Calculated properties

Y2Ni4AuGe3 (P-4m2) / r2SCAN meta-GGA / lightness in the CIE L*a*b* color space 79 / CIE 1976 a* coordinate -3 / colour coordinate b* 11 / chroma C* 11
BaPtIn2Sn (I4mm) / r2SCAN meta-GGA / principal EFG component Vzz at the Ba site 6.48 ×10²¹ V/m² / ηQ(Ba) 0.00 / magnitude of e²qQ/h at the Ba site 37.0 MHz / maximum barium nuclear quadrupole resonance (NQR) frequency 18.5 MHz / principal EFG component Vzz at the In site 14.3 ×10²¹ V/m² / ηQ(In) 0.40
ordered ZnGa0.5Al2.5 (Cmcm) / r2SCAN meta-GGA (remark: metallic, and in good metals electrons carry most of the heat) / Pugh's ductility index (B/G) 2.76 / longitudinal wave velocity 5.30 km/s / transverse wave speed cT 2.62 km/s / vm 2.94 km/s / characteristic Debye temperature Θ 341 K / minimum phonon thermal conductivity 0.89 W/m-K
HeAs2O3 (Fd-3m) / r2SCAN+rVV10 / principal EFG component Vzz at the He site -0.023 ×10²¹ V/m² / ηQ(He) 0.00 / principal EFG component Vzz at the As site -29.1 ×10²¹ V/m² / ηQ(As) 0.00 / magnitude of e²qQ/h at the As site 219 MHz / maximum arsenic nuclear quadrupole resonance (NQR) frequency 110 MHz
SrY3Zn4 (P4/mmm) / r2SCAN meta-GGA / ε2 at 3 eV excluding the intraband (Drude) term 12 / ε2 at 5 eV excluding the intraband (Drude) term 4.6
barium indium niobate (P4/mmm) / r2SCAN shifted to the HSE06 gap / long-wavelength limit of the optical refractive index n∞ 2.11 / ε_inf 4.45 / n at 589 nm 2.17 / long-wavelength birefringence 0.055 / Δn(589 nm) 0.052 / direct absorption edge (α = 1 μm⁻¹) 3.90 eV
Sr2Pd3Al4Si (P-4m2) / r2SCAN meta-GGA / average volume per atom 20.0 Å3/atom
Cs3FeO3 (P2_1/c) / r2SCAN+U / electron mass parallel to the b-axis 0.75 m_e / effective mass mn* for electrons 3° away from the a axis 0.78 m_e / electron effective mass along a direction 3° from the reciprocal axis c* 0.80 m_e